First-principles data

At the r2SCAN meta-GGA level, rhombohedral Zn7Al6 (R-3m, rhombohedral) shows a shortest Zn–Zn bond length of 2.48 Å, a shortest Al–Al bond length of 2.58 Å and a dNN(Zn–Al) of 2.75 Å.